Task: estimate the OFR2 result for Hf substituting for Ta (next to 4 Mo and 4 W) in Ta4W3Mo [Pmmm] (1 in 16) (remark: doubtful: it includes the strain energy of another functional's geometry).
Answer: substitutional energy 0.58 eV

Task: estimate the WC result for S2 Se5 Zn7 [Cm, No. 8].
Answer: calculated width of the largest electronic gap close to EF 1.437 eV and calculated E_gap (HOMO-LUMO) 1.437 eV

Task: estimate the rVV10 result for a free-standing 2D crystal of Br4 In1 O1 Ta1 [C2, No. 5] (number of layers: 1).
Answer: electron effective mass m* 0.47 m_0

Task: estimate the SevenNet-l3i5 (machine-learned potential) result for Au3 Sn4 [C2/m, No. 12].
Answer: min. optical phonon freq. at Γ (imag. as negative) 15.67 cm^-1

Q: What does r²SCAN+rVV10 give for a (112̄0) slab of Cl6 In1 Mg1 V1 [P312, No. 149] (9.5 Å thick)?
A: The electron affinity is 5.81 eV.

Task: estimate the DFT-r2SCAN result for YPd4P2 [P42/mnm].
Answer: D(E) averaged from about 0.4 eV below to about 0.4 eV above EF 0.563 states/eV per atom

Task: estimate the DD-r²SCANH result for Mn substituting for Cu (site 1 of 2) in FrRbCu2Te2 [Cm] (1 in 12).
Answer: calculated E_gap (HOMO-LUMO) 0.929 eV, net spin magnetisation per cell 4 μB and largest atomic spin magnetic moment 4.136 μB

Q: What does DFT (LDA) give for the neutral Rh_Co defect in Co1 Rh1 Ti4 [P4/mmm, No. 123] (24 atoms/cell) (remark: doubtful)?
A: The net spin magnetisation per cell is 0.001 μB and the largest atomic spin magnetic moment is 0.001 μB.

Q: What does HISS give for Au1 Bi1 Pd2 [Fm3̄m, No. 225]?
A: The calculated energy gap is 0.00 eV.

Task: estimate the DFT-r2SCAN result for a neutral In vacancy in Ba2OsInO6 [Fm-3m] (40-atom cell, from the pure elements) (remark: not the ground state; doubtful).
Answer: formation energy 3.65 eV

Task: estimate the DFT-HSE06 result for the Au_Mg defect (4-fold site) in ordered Mg₂.₅Zn₀.₅Ga [P6₃/mmc, No. 194] (1 in every 30 substituted).
Answer: substitutional energy -0.67 eV

Q: What does DFT-HSE06 give for In2MnZr2Se6 [C2/m]?
A: The largest atomic spin magnetic moment is 4.481 μB.

Task: estimate the DFT-r2SCAN result for Ga1 Sc1 Zn2 [P4/mmm, No. 123].
Answer: D(E) averaged from about 0.4 eV below to about 0.4 eV above EF 0.508 states/eV per atom

Task: estimate the r²SCAN+D3(BJ) result for Mg4ZnCd3Te8 [C2].
Answer: electron effective mass m* 0.16 m_0

Q: What does DFT (LDA) give for a (010) slab of C1 Ge4 Si5 [Cm, No. 8] (7.5 Å thick)?
A: The D(E) averaged from about 0.2 eV below to about 0.2 eV above EF is 0.169 states/eV per atom.

Task: estimate the DFT-HSE06 result for the Ba_Ca defect in As4 Ca1 Y2 Zr1 [P2/m, No. 10] (1 in every 4 substituted).
Answer: D(E) averaged from about 0.4 eV below to about 0.4 eV above EF 0.111 states/eV per atom

Q: What does DFT-HSE06 give for the neutral v_O defect in O4 Pt1 Rb3 [I4/mmm, No. 139] (32-atom supercell, elemental reference states) (remark: doubtful: it includes the strain energy of another functional's geometry)?
A: The formation energy is -1.34 eV.

Q: What does r²SCAN+SOC give for Pd1 Ta1 Zn2 [P4/mmm, No. 123]?
A: The volume per atom is 14.8 Å³/atom.

Q: What does DFT-PBEsol give for a (110) slab of Se3 Ta2 [P2₁/m, No. 11] (11.9 Å thick)?
A: The D(E) averaged from about 0.2 eV below to about 0.2 eV above EF is 0.340 states/eV per atom.

Task: estimate the DFT-r2SCAN result for Ga substituting for Si in GdFeSi [P4/nmm] (1 in 8) (remark: doubtful: it relaxed to a cell whose proportions differ from the given one's by over 8%).
Answer: D(E) averaged from about 0.4 eV below to about 0.4 eV above EF 0.642 states/eV per atom, spin polarization near EF -4.57 %, net spin magnetisation per cell 82.06 μB and largest atomic spin magnetic moment 7.333 μB

Q: What does DFT (LDA) give for the neutral v_B defect in Al2 B3 Ga1 N6 [P31m, No. 157] (36-atom supercell, elemental reference states) (remark: doubtful: it includes the strain energy of another functional's geometry)?
A: The formation energy is 6.63 eV.

Task: estimate the DFT-HSE06 result for Ga1 In1 Rh3 S2 [R3̄m, No. 166].
Answer: calculated energy gap 0.00 eV

Q: What does DFT-r2SCAN give for Mn2FeB2 [P4/mbm] (remark: doubtful: it includes the strain energy of another functional's geometry)?
A: The ΔHf is -0.30 eV per atom.

Task: estimate the DFT-HSE06 result for a (112̄0) slab of Hg1 S1 Sn1 [P3m1, No. 156] (3.9 Å thick).
Answer: VBM depth below vacuum 5.44 eV